Calculated properties

The initial uptake of MoOCl4 with no inhibitor on a-MoO$_{3}$ vs. a-SiO$_{2}$ substrate pair (the former modeling Mo native oxide with 4.1 OH/nm², the latter with 4.1 OH/nm²) (10 Pa precursor partial pressure) was studied in transition-state theory on rev-vdW-DF2//r2SCAN+rVV10 (no better than guessing on published processes) (remark: this method missed its lab check on sticking probabilities; first steps on ideal surfaces, not a film's selectivity; one patch of a glass that a learned potential made; the limits are for a further step that takes 1 s or no time; the slab has a lower form; this approach missed its lab check on selectivity; uptake on oxidised Mo is rough), where its lower-bound estimate of the decadic logarithm of the uptake-rate ratio of oxidised Mo to SiO$_{2}$ at 250 °C equals -8.3, its lower-bound estimate of the decadic logarithm of the uptake-rate ratio of oxidised Mo to SiO$_{2}$ at 400 °C equals -9.3, its lower-bound estimate of the decadic logarithm of the uptake-rate ratio of oxidised Mo to SiO$_{2}$ at 550 °C equals -9.9, its upper end of the estimated range of log10 of the oxidized Mo to SiO$_{2}$ uptake rate ratio at 250 °C equals -1.9, its upper end of the estimated range of log10 of the oxidized Mo to SiO$_{2}$ uptake rate ratio at 400 °C equals -1.4 and its upper end of the estimated range of log10 of the oxidized Mo to SiO$_{2}$ uptake rate ratio at 550 °C equals -1.0.